DFT results

NO on O-terminated TiN(111), with a full O layer occupying the next N layer's sites, coverage 1.08 × 10¹⁴ cm⁻², molecular state; r²SCAN+rVV10 (remark: an idealized termination; a bond of the surface opens); surface preparation energy (distortion to the adsorption geometry): 1.66 eV; molecular deformation energy on adsorption: 0.04 eV; adsorbate-surface interaction energy E_int at the adsorbed geometry: -2.74 eV; nonlocal vdW term of the adsorption energy: 0.01 eV; change in zero-point vibrational energy on adsorption: 0.04 eV; maximum adsorbate vibrational wavenumber (harmonic approximation): 1753 cm⁻¹
clean Cu2O(111) with adsorbed C2H6, coverage 0.81 × 10¹⁴ cm⁻², molecular state; r²SCAN+rVV10; surface preparation energy (distortion to the adsorption geometry): 0.18 eV; molecular deformation energy on adsorption: 0.06 eV; adsorbate-surface interaction energy E_int at the adsorbed geometry: -0.73 eV; nonlocal vdW term of the adsorption energy: -0.22 eV
HfI4 on bare CoSi2(111) terminated by a Si-Co-Si trilayer, coverage 0.91 × 10¹⁴ cm⁻², molecular state; r²SCAN+rVV10 (remark: at best metastable, as a reacted form is lower in r2SCAN+rVV10); surface preparation energy (distortion to the adsorption geometry): 0.48 eV; molecular deformation energy on adsorption: 2.64 eV; adsorbate-surface interaction energy E_int at the adsorbed geometry: -5.51 eV; nonlocal vdW term of the adsorption energy: -0.89 eV; change in zero-point vibrational energy on adsorption: 0.01 eV; maximum adsorbate vibrational wavenumber (harmonic approximation): 213 cm⁻¹
EtOH adsorbed on dried amorphous SiO2, with strained, exposed Si and 1.4 free OH per nm², coverage 0.69 × 10¹⁴ cm⁻², molecular state; r²SCAN+rVV10 (remark: one small patch, and a learned potential made the glass; the surface is metastable, as it has a lower form); surface preparation energy (distortion to the adsorption geometry): 0.85 eV; molecular deformation energy on adsorption: 0.09 eV; adsorbate-surface interaction energy E_int at the adsorbed geometry: -2.41 eV; nonlocal vdW term of the adsorption energy: -0.24 eV
CHF3 adsorbed on hydroxylated monoclinic HfO2(-111) with 2.3 × 10¹⁴ terminal and 2.3 × 10¹⁴ bridging OH per cm², coverage 0.76 × 10¹⁴ cm⁻², molecular state; r²SCAN+rVV10; surface preparation energy (distortion to the adsorption geometry): 0.04 eV; molecular deformation energy on adsorption: 0.05 eV; adsorbate-surface interaction energy E_int at the adsorbed geometry: -0.77 eV; nonlocal vdW term of the adsorption energy: -0.23 eV; change in zero-point vibrational energy on adsorption: 0.03 eV; maximum adsorbate vibrational wavenumber (harmonic approximation): 3140 cm⁻¹
HCl on the 2×1 Si(100) surface, each dimer half NH2- and half H-terminated, with the NH2 ends all on one side of the row, coverage 0.85 × 10¹⁴ cm⁻², molecular state; r²SCAN+rVV10 (remark: at best metastable, as a reacted form is lower in r2SCAN+rVV10); surface preparation energy (distortion to the adsorption geometry): 0.01 eV; molecular deformation energy on adsorption: 0.01 eV; adsorbate-surface interaction energy E_int at the adsorbed geometry: -0.27 eV; nonlocal vdW term of the adsorption energy: -0.10 eV; change in zero-point vibrational energy on adsorption: 0.03 eV; maximum adsorbate vibrational wavenumber (harmonic approximation): 2692 cm⁻¹
AlEt3 adsorbed on β-Si3N4(0001) with 6.0 OH and 6.0 NH per nm², coverage 0.67 per nm², intact; r²SCAN+rVV10 (remark: the surface is metastable, as it has a lower form); surface preparation energy (distortion to the adsorption geometry): 0.32 eV; molecular deformation energy on adsorption: 0.28 eV; adsorbate-surface interaction energy E_int at the adsorbed geometry: -1.88 eV; nonlocal vdW term of the adsorption energy: -0.50 eV
AlMe2Cl adsorbed on GaN(10-10), with one F on each top Ga and one H on each top N, coverage 1.01 × 10¹⁴ cm⁻², molecular state; r²SCAN+rVV10 (remark: at best metastable, as a reacted form is lower in r2SCAN+rVV10); surface preparation energy (distortion to the adsorption geometry): 0.19 eV; molecular deformation energy on adsorption: 0.32 eV; adsorbate-surface interaction energy E_int at the adsorbed geometry: -1.91 eV; nonlocal vdW term of the adsorption energy: -0.37 eV
SiMe3(NHSiMe3) adsorbed on a free monolayer of MoS2, coverage 0.72 per nm², intact; r²SCAN+rVV10; surface preparation energy (distortion to the adsorption geometry): 0.00 eV; molecular deformation energy on adsorption: 0.04 eV; adsorbate-surface interaction energy E_int at the adsorbed geometry: -0.55 eV; nonlocal vdW term of the adsorption energy: -0.46 eV
Si2Cl6 adsorbed on the clean W(110) surface, coverage 0.88 × 10¹⁴ cm⁻², molecular state; r²SCAN+rVV10 (remark: at best metastable, as a reacted form is lower in r2SCAN+rVV10); surface preparation energy (distortion to the adsorption geometry): 0.11 eV; molecular deformation energy on adsorption: 0.12 eV; adsorbate-surface interaction energy E_int at the adsorbed geometry: -1.10 eV; nonlocal vdW term of the adsorption energy: -0.83 eV
Ta(OMe)5 adsorbed on bare Cu(111), coverage 0.67 × 10¹⁴ cm⁻², molecular state; r²SCAN+rVV10; surface preparation energy (distortion to the adsorption geometry): 0.17 eV; molecular deformation energy on adsorption: 1.20 eV; adsorbate-surface interaction energy E_int at the adsorbed geometry: -2.89 eV; nonlocal vdW term of the adsorption energy: -0.94 eV
SiH3(NiPr2) adsorbed on bare NiAl(110), coverage 1.08 per nm², intact; r²SCAN+rVV10 (remark: partly dissociated, with a bond stretched by over 18%); surface preparation energy (distortion to the adsorption geometry): 0.42 eV; molecular deformation energy on adsorption: 1.90 eV; adsorbate-surface interaction energy E_int at the adsorbed geometry: -3.96 eV; nonlocal vdW term of the adsorption energy: -0.62 eV
SbCl3 adsorbed on hydroxylated α-Al2O3(0001), with 15.3 bridging OH per nm², coverage 0.73 per nm², intact; r²SCAN+rVV10; surface preparation energy (distortion to the adsorption geometry): 0.18 eV; molecular deformation energy on adsorption: 0.09 eV; adsorbate-surface interaction energy E_int at the adsorbed geometry: -1.23 eV; nonlocal vdW term of the adsorption energy: -0.35 eV; change in zero-point vibrational energy on adsorption: 0.01 eV; maximum adsorbate vibrational wavenumber (harmonic approximation): 344 cm⁻¹
SiHCl3 adsorbed at the hydroxylated (001) surface of anatase TiO2, with a terminal OH density of 4.7 nm⁻², coverage 0.78 × 10¹⁴ cm⁻², molecular state; r²SCAN+rVV10 (remark: distant slab atoms move, so it may depend on the cell's size; the real surface's reconstruction is left out); surface preparation energy (distortion to the adsorption geometry): 2.22 eV; molecular deformation energy on adsorption: 2.82 eV; adsorbate-surface interaction energy E_int at the adsorbed geometry: -5.90 eV; nonlocal vdW term of the adsorption energy: -0.49 eV; change in zero-point vibrational energy on adsorption: 0.04 eV; maximum adsorbate vibrational wavenumber (harmonic approximation): 2308 cm⁻¹
Pt(MeCp)Me3 adsorbed on bare RuAl(110), coverage 1.00 × 10¹⁴ cm⁻², molecular state; r²SCAN+rVV10 (remark: partly dissociated, with a bond stretched by over 18%; at best metastable, as a reacted form is lower in r2SCAN+rVV10); surface preparation energy (distortion to the adsorption geometry): 1.10 eV; molecular deformation energy on adsorption: 6.18 eV; adsorbate-surface interaction energy E_int at the adsorbed geometry: -9.72 eV; nonlocal vdW term of the adsorption energy: -1.06 eV
TiI4 adsorbed on the clean Rh(111) surface, coverage 1.01 × 10¹⁴ cm⁻², molecular state; r²SCAN+rVV10 (remark: partly dissociated, with a bond stretched by over 18%; at best metastable, as a reacted form is lower in r2SCAN+rVV10); surface preparation energy (distortion to the adsorption geometry): 0.26 eV; molecular deformation energy on adsorption: 4.77 eV; adsorbate-surface interaction energy E_int at the adsorbed geometry: -10.95 eV; nonlocal vdW term of the adsorption energy: -1.34 eV; change in zero-point vibrational energy on adsorption: 0.00 eV; maximum adsorbate vibrational wavenumber (harmonic approximation): 308 cm⁻¹
HfCl4 on the AlN(0001) surface with three F atoms per four top-layer Al, coverage 1.00 × 10¹⁴ cm⁻², molecular state; r²SCAN+rVV10 (remark: the slab has an unscreened polarization field; a bond of the surface opens); surface preparation energy (distortion to the adsorption geometry): 1.63 eV; molecular deformation energy on adsorption: 1.38 eV; adsorbate-surface interaction energy E_int at the adsorbed geometry: -6.42 eV; nonlocal vdW term of the adsorption energy: -0.50 eV; change in zero-point vibrational energy on adsorption: 0.03 eV; maximum adsorbate vibrational wavenumber (harmonic approximation): 405 cm⁻¹
SiMe4 adsorbed on hydroxylated bixbyite Y2O3(111), with 3.1 bridging OH per nm², coverage 0.52 × 10¹⁴ cm⁻², molecular state; r²SCAN+rVV10; surface preparation energy (distortion to the adsorption geometry): 0.01 eV; molecular deformation energy on adsorption: 0.02 eV; adsorbate-surface interaction energy E_int at the adsorbed geometry: -0.61 eV; nonlocal vdW term of the adsorption energy: -0.32 eV
RuCpEt(CO)2 adsorbed on diamond(100)-(2×1), with one H on each dimer atom, coverage 0.99 per nm², intact; r²SCAN+rVV10; surface preparation energy (distortion to the adsorption geometry): 0.00 eV; molecular deformation energy on adsorption: 0.00 eV; adsorbate-surface interaction energy E_int at the adsorbed geometry: -0.58 eV; nonlocal vdW term of the adsorption energy: -0.49 eV
CHF3 on the 2×1 reconstructed Ge(100) surface terminated by one Cl per dimer atom, coverage 0.78 × 10¹⁴ cm⁻², molecular state; r²SCAN+rVV10; surface preparation energy (distortion to the adsorption geometry): 0.00 eV; molecular deformation energy on adsorption: 0.00 eV; adsorbate-surface interaction energy E_int at the adsorbed geometry: -0.20 eV; nonlocal vdW term of the adsorption energy: -0.12 eV; change in zero-point vibrational energy on adsorption: 0.01 eV; maximum adsorbate vibrational wavenumber (harmonic approximation): 3110 cm⁻¹
AsH3 on 1 ML OH-capped 4H-SiC(0001) (one OH atop each top Si), coverage 1.02 × 10¹⁴ cm⁻², molecular state; r²SCAN+rVV10 (remark: an idealized termination); surface preparation energy (distortion to the adsorption geometry): 0.01 eV; molecular deformation energy on adsorption: 0.00 eV; adsorbate-surface interaction energy E_int at the adsorbed geometry: -0.22 eV; nonlocal vdW term of the adsorption energy: -0.13 eV; change in zero-point vibrational energy on adsorption: 0.03 eV; maximum adsorbate vibrational wavenumber (harmonic approximation): 2201 cm⁻¹
HCl adsorbed on bare θ-TaN(0001), ending in Ta, coverage 1.12 × 10¹⁴ cm⁻², molecular state; r²SCAN+rVV10 (remark: the surface is metastable, as it has a lower form; at best metastable, as a reacted form is lower in r2SCAN+rVV10); surface preparation energy (distortion to the adsorption geometry): 0.05 eV; molecular deformation energy on adsorption: 0.01 eV; adsorbate-surface interaction energy E_int at the adsorbed geometry: -0.46 eV; nonlocal vdW term of the adsorption energy: -0.17 eV; change in zero-point vibrational energy on adsorption: 0.04 eV; maximum adsorbate vibrational wavenumber (harmonic approximation): 2707 cm⁻¹
InMe3 adsorbed on hydroxylated wurtzite ZnO(10-10), with 3.0 terminal OH, 3.0 bridging OH and 3.0 H2O per nm², coverage 0.75 × 10¹⁴ cm⁻², molecular state; r²SCAN+rVV10 (remark: a bond of the surface opens); surface preparation energy (distortion to the adsorption geometry): 0.45 eV; molecular deformation energy on adsorption: 0.14 eV; adsorbate-surface interaction energy E_int at the adsorbed geometry: -1.66 eV; nonlocal vdW term of the adsorption energy: -0.37 eV
HfF4 on H-covered Ru(0001) (θ_H = 1 ML, fcc hollows), coverage 0.99 × 10¹⁴ cm⁻², molecular state; r²SCAN+rVV10; surface preparation energy (distortion to the adsorption geometry): 0.00 eV; molecular deformation energy on adsorption: 0.06 eV; adsorbate-surface interaction energy E_int at the adsorbed geometry: -0.50 eV; nonlocal vdW term of the adsorption energy: -0.29 eV; change in zero-point vibrational energy on adsorption: 0.01 eV; maximum adsorbate vibrational wavenumber (harmonic approximation): 677 cm⁻¹